Computed values

Cu4Sc5Zr10N20 (No. 12) by r²SCAN -> bulk modulus 179 GPa
NiPd3Si4 (No. 12) by r²SCAN -> volume 14.4 Å^3/atom
Ni37MnO38 (R-3) by r2SCAN+U -> bulk modulus 211 GPa
PbTi2O6 (No. 12) by r2SCAN+rVV10 -> G-modulus 67 GPa, modulus of elasticity in tension 176 GPa
CeHf2O6 (Pbcn) by PBE0 -> heat of formation -3.56 eV per atom
NaTlSr3O4 (No. 166) by r2SCAN+rVV10 -> magnetic moment 0.00 μB per atom
Al2Te2Se (Cmc21) by HSE06 -> calculated band gap 2.44 eV
ZrSnO3 (No. 14) by G0W0 from r2SCAN -> calculated minimum direct gap minus fundamental gap from G0W0, excluding exciton binding 0.11 eV
Gd2BeB2O7 (P-421m) by r²SCAN (remark: the magnetic order is undecided) -> max. atomic moment 6.86 μB, magnetization 0.00 T, energy gain of the FM state over the most stable alternative spin configuration -2 meV per magnetic atom
cubic lead zirconate (No. 221), (100) surface by r²SCAN -> E_surf 0.67 J m-2
Cs2P2S6 (No. 71) by the study of doping limits (r2SCAN, against HSE06's band edges) -> n-type Fermi-level limit below EC 0.32 eV
Cu6Mg3Zn4Al4Se16 (P1), (1-12) surface by r²SCAN -> E_surf 0.47 J m-2